First-principles data

Crystal	System	Method	Remark	Result
amorphous In-Ga-Zn oxide (In:Ga:Zn = 2:1:1)	O atom (bonded to 3 In and 1 Ga at 1.85 to 2.61 Å), defect-free, quenched sample 2	r²SCAN	such values missed their lab check; a learned potential made the glass	¹⁷O NMR quadrupolar coupling parameter C_Q 4.49 MHz; EFG asymmetry parameter η 0.70
FeBr₂ + CO⁺ product channel in the gas-phase dissociation of FeBr₂(CO)⁺	-	ωB97M-V//ωB97X-D3(BJ)	not checked against measurements	energy change on dissociation at 0 K 5.28 eV